compound, space group, case, functional, remark, substitution energy [eV]
Pb3HfZr2O9, P3m1, "Sr substituting for Pb (site 3 of 3), 1 in 9", WC, doubtful: it includes the strain energy of another functional's geometry, -4.38
wurtz-stannite Ag₂CdGeS₄, -, "vanadium substituting for silver, substitution level 1/8", DFT (PBEsol), -, 0.66
Ti5Si3, P63/mcm, "Lu substituting for Ti (8-fold site), 1 in 20", DFT (PBEsol), -, 1.68
Ge₅Si₂C₉, "P1, no. 1", "Sb_Ge center (site 2 of 5), substitution level 1/15", DFT (r2SCAN), -, 1.57
ZrNi₃Ge₂, "P6₃/mmc, no. 194", "Hf_Zr center, substitution level 1/6", BLYP, doubtful: it includes the strain energy of another functional's geometry, 0.35
In₇GaSe₄S₄, "P3m1, no. 156", "I_S center (site 2 of 4), substitution level 1/12", r²SCAN+D3(BJ), -, 1.63
Si₆C₅Ge, "C222, no. 21", "B_C center (site 3 of 3), substitution level 1/20", hybrid DFT (HSE06), doubtful: it includes the strain energy of another functional's geometry, 0.96
ZrCuGe, "I4/mmm, no. 139", "Si_Ge center, substitution level 1/10", PET-MAD-S 1.6 (machine-learned potential), -, -0.14
Y₂Pt₃AlGe₄, "P4̄m2, no. 115", "Pb_Ge center (site 3 of 3), substitution level 1/16", hybrid DFT (HSE06), -, 1.52
Ge, P-3m1, "Ir substituting for Ge, 1 in 36", DFT (LDA), doubtful: it includes the strain energy of another functional's geometry, 0.81
SrMg₂H₆, "P4/mmm, no. 123", "Au_Mg center, substitution level 1/8", DFT (PBEsol), -, 2.43
Cs₂CdI₄, "P2₁/m, no. 11", "Al_Cd center, substitution level 1/4", hybrid DFT (HSE06), -, 1.29
Sr2FeNiO6, Fm-3m, "Cu substituting for Fe, 1 in 4", DFT (PBEsol), doubtful, 3.59
Zr₂Se, "P6₃/mmc, no. 194", "Cl_Se center, substitution level 1/8", r²SCAN+D3(BJ)-ATM, -, 0.83
Hf2Nb2TiC5, R3m, "Ag substituting for Ti, 1 in 4", DFT (r2SCAN), -, 7.61
C15b Laves phase MgCu₄Sn, -, "Pb_Sn center, substitution level 1/4", r²SCAN+rVV10, doubtful: it includes the strain energy of another functional's geometry, 0.64
Na₆CdGe₂, "C2/m, no. 12", "Al_Cd center, substitution level 1/4", hybrid DFT (HSE06), -, 0.44
ZrPdSi, Pnma, "Ge substituting for Si, 1 in 8", DFT (r2SCAN), -, 0.27
Al7P2As3Sb2, R3m, "C substituting for P (site 2 of 2), 1 in 8", DFT (r2SCAN), -, 2.35
Ti2S3, R-3, "P substituting for S, 1 in 18", DFT (LDA), doubtful: it includes the strain energy of another functional's geometry, 1.66
Mg₇Ga₄, "P6̄m2, no. 187", "Pb_Ga center (11-fold site), substitution level 1/12", DFT (LDA), doubtful: it includes the strain energy of another functional's geometry, 0.52
MgCd2HgS4, I-42m, "P substituting for S, 1 in 16", DFT (PBEsol), -, 2.34
W₂S₃Te, -, "Ta_W center (next to 5 S and 1 Te) in a sheet, substitution level 1/12", mBEEF, doubtful: it includes the strain energy of another functional's geometry, -0.71
Y₂C₃N₆, "C2/m, no. 12", "Ge_C center (site 1 of 2), substitution level 1/9", DFT (r2SCAN), -, 3.13